First-principles data

With HSEsol, we obtain for a (10-11) slab of Sr4In2Ga intermetallic (No. 166) (14.3 Å thick film) (remark: doubtful: it includes the strain energy of another functional's geometry) a surface energy γ of 0.67 J/m^2.

Calculations on a (001) slab of Mg5Rh4Ga2 intermetallic (No. 2) (14.9 Å thick film) with v2-sregTM yield a N(E) within ~0.2 eV of EF of 0.360 states/eV per atom.

Calculations on Zn substituting for Ge in Hf2Ge (I4/mcm) (1 in 8) with rev-vdW-DF2 yield a N(E) within ~0.4 eV of EF of 0.590 states/eV per atom.

Calculations on a HgSSeZn(11-20) slab (No. 160) (6.0 Å thick film) with r2SCAN yield a computed band gap of 1.72 eV.

With AM05, we obtain for Sr8Cu7Pd intermetallic (No. 38) (near pair) a N(E) within ~0.4 eV of EF of 0.527 states/eV per atom.

With BEEF-vdW, we obtain for a V(Nb)^0 center in NbZn2Ga intermetallic (No. 123) (32-atom host supercell, chemical potentials taken from the elemental phases) (remark: doubtful: it includes the strain energy of another functional's geometry) an E_f of 1.11 eV.

With LAK, we obtain for Fr3KBr2Cl2 (Cmmm) a cell volume per atom of 44.2 Å^3/atom.

Calculations on Cs2Rb2OBr2 (I4/mmm) with vdW-DF3-opt1 (remark: doubtful: it includes the strain energy of another functional's geometry) yield a ΔE_mix vs. I4/mmm Rb4OBr2 and I4/mmm Cs4OBr2 of -31.26 meV/atom.

With PBEsol, we obtain for a Ga(Si) center (site 1 of 4) in C3PbSi2 (No. 156) (sublattice concentration 1/12) a substitution energy E_sub of 1.17 eV.

Calculations on a neutral B-on-Ga antisite (site 1 of 2) in GaBP2 (P3m1) (32-atom cell, from the pure elements) with PBEsol yield an E_f of -0.15 eV.

Calculations on Y2HfN3 (I4/mmm) with r2SCAN-L yield a N(E) within ~0.4 eV of EF of 0.182 states/eV per atom.

Calculations on a Sn(Nb) center (next to 9 Nb and 5 Ta) in Ta2Nb5 intermetallic (No. 12) (sublattice concentration 1/20) with r2SCAN (remark: doubtful) yield a substitution energy E_sub of -0.50 eV.

With r2SCAN, we obtain for a neutral Cu-on-Co antisite in CoNi3Cu4 (Cmm2) (32-atom cell, from the pure elements) an E_f of -0.31 eV.

Calculations on the (101) surface of La5Ag4Cu (P4/mmm) (7.2 Å film) with r2SCAN yield a surface energy γ of 0.93 J/m^2.

With PBEsol, we obtain for a (100) slab of IrIn3 intermetallic (No. 62) (7.5 Å thick film) a work function φ of 4.11 eV.

With HSE06, we obtain for a (110) slab of Ba2V2O7 (barium pyrovanadate) (No. 12) (12.3 Å thick film) a CBM depth below vacuum of 1.56 eV.

Calculations on ZnCuAl4O8 (zinc copper aluminum oxide) (No. 216) with MACE-MPA-0 (machine-learned potential) yield an incompressibility of 183 GPa.

Calculations on a Ge(Sn) center in Sc5Sn3 intermetallic (No. 193) (sublattice concentration 1/12) with PBEsol yield a substitution energy E_sub of -0.24 eV.

Calculations on a Ru(Bi) center in SrBi2O6 (strontium bismuth oxide) (No. 162) (sublattice concentration 1/6) with vdW-DF-cx yield a total spin magnetic moment of the cell of 2.992 Bohr magnetons and a maximum local spin moment of 1.393 Bohr magnetons.

Calculations on a two-dimensional (2D) nanosheet of Cu2S5Sb2 with HISS+SOC yield a N(E) within ~0.4 eV of EF of 0.401 states/eV per atom.

With r2SCAN+D3(BJ)+SOC, we obtain for a N(i)^0 center in HfPt7 intermetallic (No. 12) (supercell of 32 atoms) a N(E) within ~0.4 eV of EF of 0.796 states/eV per atom.

Calculations on an Au(Ag) center in wurtz-stannite AgCd2GaS4 (sublattice concentration 1/4) with HSE06 yield a lattice parameter a of 8.241 angstrom, a length of lattice vector b of 6.928 angstrom, a unit cell dimension c of 6.655 angstrom, a mean distance between the dopant and its 4 nearest neighbours of 2.701 angstrom and a per-atom volume change ΔV/V0 of 0.309 %.

Calculations on a Cl(S) center in HfS2Se6Sn3 (No. 10) (sublattice concentration 1/4) with HSE06+D3(BJ) yield a computed E_gap (HOMO-LUMO) of 0.000 eV.

With PBEsol, we obtain for Nb2MoSi2 (niobium molybdenum silicide) (No. 127) a ΔEf of -0.62 eV per atom.

With LDA, we obtain for CdPbS3SeSn2 (No. 8) (remark: doubtful: the cell and its end members may not have kept one structure) a ΔE_mix vs. C2/m PbCdSn2Se4 and C2/m PbCdSn2S4 of 3.396 meV/atom.

With SCAN+rVV10, we obtain for Cu substituting for Pd in MgHfPd2 (P63/mmc) (1 in 16) a N(E) within ~0.4 eV of EF of 0.559 states/eV per atom.

With HSE06+D3(BJ), we obtain for a neutral I vacancy in CrI3 (P-31m) (24-atom cell) (remark: doubtful) a computed maximum gap around the Fermi energy of 0.570 eV. When undoped CrI3 (phase not stated) is measured, the band gap is 1.2 eV (bulk, approximate).

Calculations on an Au(Pd) center (site 1 of 2) in D022 NbPd3 (No. 139) (sublattice concentration 1/27) with AM05 (remark: doubtful: it includes the strain energy of another functional's geometry) yield a substitution energy E_sub of 0.32 eV.

With HSE06, we obtain for a (110) slab of Ca2Cr3O8 (calcium chromium oxide) (No. 12) (10.2 Å thick film) (remark: doubtful: the cells may be in different spin or electronic states, so their differences needn't come from the stated change) a maximum local spin moment of 1.889 Bohr magnetons.

With PBEsol+DMFT, we obtain for NiIn2Te4 (nickel indium telluride) (No. 5) a highest long-lived on-site d-electron moment in the paramagnetic (PM) phase of 0.410 Bohr magnetons, an instantaneous d-shell moment (maximum over sites) of 1.035 Bohr magnetons and a m*/m_band of 1.528.

Calculations on In2Se4Te4Zn5 (No. 5) with r2SCAN0 (remark: doubtful: it includes the strain energy of another functional's geometry) yield a ΔE_mix vs. I-4m2 Zn5In2Se8 and I-4m2 Zn5In2Te8 of 19.71 meV/atom.

Calculations on a FNbO3Rb2(100) slab (No. 107) (8.0 Å thick film) with PBEsol yield an ionization potential (IP) of 4.60 eV.